Task: estimate the r²SCAN result for the neutral gold vacancy (V_Au) (site 1 of 2) in Au₂Cu₄Sn₅Bi (P3m1) (supercell size: 36 atoms).
Answer: density of states within about 0.4 eV of the Fermi level 0.350 states/eV per atom

Q: What does r²SCAN give for beryllium incorporated on the tin sublattice (Be_Sn) in A15 Ta₃Sn (12.5% Be doping) (remark: doubtful: the average over energy may be far from the value at the Fermi level itself, and can even change the other way)?
A: The density of states within about 0.4 eV of the Fermi level is 0.967 states/eV per atom.

Q: What does SCAN+rVV10 give for RhPtNi₂Ge₂ (P4mm)?
A: The density of states within about 0.4 eV of the Fermi level is 0.504 states/eV per atom.

Task: estimate the r²SCAN result for the neutral germanium vacancy (V_Ge) (site 4 of 4) in La₂FeGe₄ (Amm2) (supercell size: 35 atoms).
Answer: density of states within about 0.4 eV of the Fermi level 0.481 states/eV per atom, spin polarisation near the Fermi level -15.70 %, net spin moment of the cell 13.4 μB and largest spin moment on one atom 2.660 μB

Q: What does GGA-PBEsol give for ordered BaZnGe₀.₅Si₀.₅ (P6̄m2)?
A: The density of states within about 0.4 eV of the Fermi level is 0.427 states/eV per atom.

Q: What does r²SCAN give for manganese incorporated on the tungsten sublattice (Mn_W) in WMo₂Al (P4₂/mmc) (1 of 8 replaced)?
A: The density of states within about 0.4 eV of the Fermi level is 0.449 states/eV per atom.

Task: estimate the GGA-PBEsol result for cadmium incorporated on the silver sublattice (Cd_Ag) (next to 6 Ag and 6 Cu) in NiAg₂Cu₅ (R3m) (12.5% Cd doping).
Answer: density of states within about 0.4 eV of the Fermi level 0.479 states/eV per atom

Task: estimate the LAK result for rhenium incorporated on the nickel sublattice (Re_Ni) in B2 NiAl (Pm3̄m) (1 of 16 replaced).
Answer: density of states within about 0.4 eV of the Fermi level 0.477 states/eV per atom

Q: What does vdW-DF2 give for C15 TiCo₂ (Fd3̄m)?
A: The density of states within about 0.4 eV of the Fermi level is 1.478 states/eV per atom, the spin polarisation near the Fermi level is -24.40 % and the largest spin moment on one atom is 0.696 μB.

Task: estimate the HSE result for strontium incorporated on the calcium sublattice (Sr_Ca) in CaPdCuZn (R3m) (1 of 8 replaced).
Answer: density of states within about 0.4 eV of the Fermi level 0.342 states/eV per atom

Task: estimate the GGA-PBEsol result for calcium incorporated on the plutonium sublattice (Ca_Pu) in PuCl₃ (P6₃/m) (1 of 6 replaced) (remark: doubtful).
Answer: density of states within about 0.4 eV of the Fermi level 1.395 states/eV per atom and spin polarisation near the Fermi level 100 %

Task: estimate the GGA-PBEsol result for Hf₂Se₃ (R3̄).
Answer: density of states within about 0.4 eV of the Fermi level 0.400 states/eV per atom

Task: estimate the GGA-PBEsol result for palladium incorporated on the vanadium sublattice (Pd_V) in B2 VRu (12.5% Pd doping).
Answer: density of states within about 0.4 eV of the Fermi level 1.361 states/eV per atom

Q: What does LDA give for the neutral silicon vacancy (V_Si) (6-fold site) in Co₆ZrSi₄ (P6̄m2) (supercell size: 33 atoms)?
A: The density of states within about 0.4 eV of the Fermi level is 0.819 states/eV per atom, the net spin moment of the cell is 0.034 μB and the largest spin moment on one atom is 0.007 μB.

Q: What does r²SCAN give for manganese incorporated on the cobalt sublattice (Mn_Co) (next to 4 Co and 8 Ni) in WCo₃Ni₄ (I4/mmm) (1 of 12 replaced)?
A: The density of states within about 0.4 eV of the Fermi level is 0.785 states/eV per atom, the spin polarisation near the Fermi level is -38.14 %, the net spin moment of the cell is 28.19 μB and the largest spin moment on one atom is 3.753 μB.

Task: estimate the AM05+SOC result for Mo6CoRh (Pm-3).
Answer: density of states within about 0.4 eV of the Fermi level 1.187 states/eV per atom, largest spin moment on one atom 1.060 μB and largest orbital moment on one atom, in size 0.087 μB

Task: estimate the WC result for an iron substitutional (Fe_Cu) (site 1 of 2) in Cu (C2/m) (1 of 27 replaced).
Answer: density of states within about 0.4 eV of the Fermi level 0.376 states/eV per atom, spin polarisation near the Fermi level -28.88 %, net spin moment of the cell 2.508 μB and largest spin moment on one atom 2.464 μB

Q: What does OFR2 give for MgPd₁₄Sb (P4/mmm)?
A: The density of states within about 0.4 eV of the Fermi level is 1.158 states/eV per atom.

Q: What does HSE12s give for gallium incorporated on the iron sublattice (Ga_Fe) (next to 8 Fe) in Fe₃Al (Fm3̄m) (4.17% Ga doping)?
A: The density of states within about 0.4 eV of the Fermi level is 0.305 states/eV per atom, the spin polarisation near the Fermi level is -32.95 %, the net spin moment of the cell is 64.9 μB and the largest spin moment on one atom is 3.281 μB.

Task: estimate the r²SCAN result for the neutral titanium vacancy (V_Ti) in TiTaSb (I4/mmm) (supercell size: 30 atoms).
Answer: density of states within about 0.4 eV of the Fermi level 0.618 states/eV per atom

Task: estimate the HSE result for Sb substituting for Sn in Ti5Sn3 (P63/mcm) (1 in 12).
Answer: density of states within about 0.4 eV of the Fermi level 0.523 states/eV per atom

Task: estimate the MS1 result for Ba₂Pt₅Si (I4mm).
Answer: density of states within about 0.4 eV of the Fermi level 0.363 states/eV per atom

Q: What does r²SCAN give for Bi substituting for As (8-fold site) in V3As2 (P4/m) (1 in 16) (remark: doubtful)?
A: The density of states within about 0.4 eV of the Fermi level is 0.591 states/eV per atom, the spin polarisation near the Fermi level is 9.03 %, the net spin moment of the cell is 22.82 μB and the largest spin moment on one atom is 1.939 μB.

Task: estimate the optB88-vdW result for a neutral native oxygen interstitial (Oᵢ) in Ag₅Pb₂O₆ (P3̄1m) (supercell size: 39 atoms).
Answer: density of states within about 0.4 eV of the Fermi level 0.213 states/eV per atom

Q: What does r²SCAN give for Ti17CuAg9 (I4mm)?
A: The density of states within about 0.4 eV of the Fermi level is 0.727 states/eV per atom.

Task: estimate the SOGGA result for titanium incorporated on the tungsten sublattice (Ti_W) in W₂RhCo (I4/mmm) (1 of 16 replaced).
Answer: density of states within about 0.4 eV of the Fermi level 0.674 states/eV per atom

Q: What does WC give for HfTiP (P31m)?
A: The density of states within about 0.4 eV of the Fermi level is 0.822 states/eV per atom.

Q: What does r2SCAN+SOC give for titanium incorporated on the hafnium sublattice (Ti_Hf) in Hf₂Ga₂Al (P4/mbm) (1 of 16 replaced)?
A: The density of states within about 0.4 eV of the Fermi level is 0.432 states/eV per atom.

Q: What does r2SCAN+D3(BJ)-ATM give for a neutral Au-on-Pt antisite in PtAu (P4/nmm) (36-atom cell)?
A: The density of states within about 0.4 eV of the Fermi level is 0.737 states/eV per atom.

Q: What does GGA-PBEsol give for manganese incorporated on the ruthenium sublattice (Mn_Ru) in RuIr₂Cu₂Al₄ (C2) (1 of 4 replaced)?
A: The density of states within about 0.4 eV of the Fermi level is 0.625 states/eV per atom, the spin polarisation near the Fermi level is 4.13 %, the net spin moment of the cell is 1.846 μB and the largest spin moment on one atom is 1.185 μB.

Task: estimate the r²SCAN result for A15 Ta₃Au.
Answer: density of states within about 0.4 eV of the Fermi level 1.079 states/eV per atom

Task: estimate the MS1 result for In3GaAs3P (P4/mmm).
Answer: density of states within about 0.4 eV of the Fermi level 0.490 states/eV per atom